Within DFT-PBEsol, a (10-10)-oriented BaCuGa4Pt2 surface (R-3m) (slab thickness = 4.9 Å) (remark: doubtful) is found to have an electronic DOS in a window of about ±0.2 eV centered on the Fermi energy of 0.404 states/eV per atom. Within BEEF-vdW, B2FeMn2 (P4/mbm) is found to have an electronic DOS in a window of about ±0.2 eV centered on the Fermi energy of 0.720 states/eV per atom, a spin polarisation in the vicinity of the Fermi level of 24.39 % and a maximum local spin moment of 1.754 μB.